First-principles data

Calculations on Al1 In1 Rh2 (P4/mmm, #123) with r2SCAN meta-GGA yield an optical dielectric constant (real part, 633 nm) of 0.08 and an Im(ε) at 633 nm of 15.

With r2SCAN+rVV10, we obtain for ScTe3 (P21/m) an optical dielectric constant (real part, 633 nm) of 3.7 and an Im(ε) at 633 nm of 11.